germanium monotelluride (Cmcm) by MACE-MPA-0 (machine-learned potential) (remark: doubtful: it includes the strain energy of another functional's geometry) => E_f -0.06 eV atom⁻¹; vs measured: GeTe (R3m): formation enthalpy -33.5 kJ/mol, or -0.174 eV/atom
SnAs4Se7 (P-3m1) by DFT (LDA) (remark: doubtful: the gap is so narrow that the bands may be inverted) => mh* (harmonic average over directions) 0.233 m_0
Ba2Rh (Fm-3m) by optB88-vdW => E_f -0.19 eV atom⁻¹
Rh4NiIrAl6 (I4/mmm) by DFT-PBEsol => electronic density of states near the Fermi level (within about 0.4 eV) 0.392 states/eV per atom, shear modulus (VRH average) 87.99 GPa, aggregate Young's modulus Y (VRH) 231.7 GPa, C11 354.6 GPa, C12 109.8 GPa, C13 165.9 GPa
YSc2In3S6 (C2/m) by r2SCAN+rVV10 => mean atomic volume 23.3 A^3/atom
Sr2CrO2Cl2 (I4/mmm) by DFT-HSE06 (remark: not the ground state; doubtful) => me* 0.55 m_0
Zr3ON (R-3) by DFT-PBEsol => compression modulus 200 GPa
ordered Mg0.5Hg0.5O (C2/c) by DFT-PBEsol => mean atomic volume 13.0 A^3/atom
Zn3Se2Te (I-4m2) by SCAN => mh* (harmonic average over directions) 0.251 m_0
PbSnTe2 (R3m) by DFT-HSE06 => a-axis lattice constant 4.446 Å, unit-cell parameter c 24.52 Å, ρ 6.897 g/cm3, average distance from each atom to its closest neighbor 3.061 Å, d_min(Te–first shell) 3.028 Å, longest center-to-vertex distance in the Te coordination polyhedron 3.389 Å
Ca2WO5 (C2) by TASK (remark: doubtful) => mh* (harmonic average over directions) 2.605 m_0
ZrNbRe2 (P4/mmm), under +3.38% shear between [100] and [001] by PET-OMAD-S (machine-learned potential) => lowest q = 0 optical phonon frequency ν_opt (minus sign if imaginary) 121.7 cm^-1
FeRh2In (P4/mmm), pressurized to 9 GPa by DFT-r2SCAN => lowest q = 0 optical phonon frequency ν_opt (minus sign if imaginary) 147.2 cm^-1
ordered HgS0.25Te0.75 (Pmm2) by PET-MAD-S 1.6 (machine-learned potential) => shear modulus (VRH average) 11.87 GPa, aggregate Young's modulus Y (VRH) 32.49 GPa, Poisson's ratio (Hill) 0.368, longitudinal wave speed cL in a polycrystal 2.726 km s⁻¹, polycrystalline transverse sound velocity 1.245 km s⁻¹, elastic-constant Debye temperature TD 130.2 K
PbAg2Se2 (P-3m1) by DFT-PBEsol (remark: doubtful: the gap is so narrow that the bands may be inverted) => me* 0.11 m_0
InGa5P3As3 (P3m1) by DFT-r2SCAN (remark: without LO-TO splitting) => maximum zone-center phonon frequency (no LO-TO splitting) 371 cm^-1